First-principles data

r2SCAN gives an O atom (bonded to 1 In, 2 Ga and 1 Zn; to 2 Ga and 1 Zn without the defect; 2.32 Å from the defect) at interstitial H (charge -1; as a hydroxyl; nearest metals Zn at 2.3 Å, Zn at 2.5 Å, Ga at 2.6 Å, Zn at 2.6 Å and Ga at 2.7 Å) in amorphous-phase InGaZnO4 (remark: such values missed their lab check; a learned potential made the glass; metals trap two of the electrons, and in HSE06 such forms are almost never as stable as charge +1) a ¹⁷O C_Q of 2.94 MHz and a quadrupolar asymmetry parameter η_Q of 0.80.